DFT results

Task: estimate the rev-vdW-DF2 result for MgHg2Zn4O7 (space group R3m) (remark: doubtful: it includes the strain energy of another functional's geometry).
Answer: ΔE_f -1.35 eV/atom

Q: What does vdW-DF-cx give for W2IrPt (space group No. 123)?
A: The ΔE_f is -0.25 eV/atom.

Q: What does PET-OMat-S (machine-learned potential) give for EuAg3Ga (space group No. 107) (remark: doubtful: it relaxed to a cell whose proportions differ from the given one's by over 8%)?
A: The ΔE_f is -0.26 eV/atom.

Task: estimate the TPSS result for Sc2AlGaW2O12 (space group P-3) (remark: doubtful: it includes the strain energy of another functional's geometry).
Answer: ΔE_f -2.50 eV/atom

Task: estimate the PET-OMat-S (machine-learned potential) result for Al3B4N7 (space group No. 160).
Answer: ΔE_f -0.98 eV/atom

Q: What does r2SCAN give for LiHfPdAl (space group No. 216)?
A: The ΔE_f is -0.65 eV/atom.

Q: What does LDA give for NbRh3Ge2 (space group No. 123) (remark: doubtful: it includes the strain energy of another functional's geometry)?
A: The ΔE_f is -0.39 eV/atom.

Q: What does LDA give for Ti3Ir2ZnGaAl2 (space group No. 38) (remark: doubtful: it includes the strain energy of another functional's geometry)?
A: The ΔE_f is -0.64 eV/atom.

Task: estimate the HSE06 result for Zn2Al7 (space group P-31m) (remark: doubtful: it includes the strain energy of another functional's geometry).
Answer: ΔE_f 0.03 eV/atom

Q: What does r2SCAN give for ZrPbO4 (space group No. 119)?
A: The ΔE_f is -2.32 eV/atom.

Task: estimate the PBEsol+D3(BJ) result for LiBeAs (space group No. 186) (remark: doubtful: it includes the strain energy of another functional's geometry).
Answer: ΔE_f -0.49 eV/atom

Task: estimate the r2SCAN result for BiZnAsO (space group No. 166) (remark: doubtful: it includes the strain energy of another functional's geometry).
Answer: ΔE_f -0.59 eV/atom

Task: estimate the r2SCAN result for ScMnCuPt (space group No. 216).
Answer: ΔE_f -0.64 eV/atom

Q: What does SevenNet-l3i5 (machine-learned potential) give for Nb3CoIr2Al6 (space group No. 65) (remark: doubtful: it relaxed to a cell whose proportions differ from the given one's by over 8%)?
A: The ΔE_f is -0.52 eV/atom.

Q: What does r2SCAN give for Mg4PtCu (space group No. 97)?
A: The ΔE_f is -0.43 eV/atom.

Task: estimate the PBEsol result for Ag4SiGeSe6 (space group No. 8).
Answer: ΔE_f -0.17 eV/atom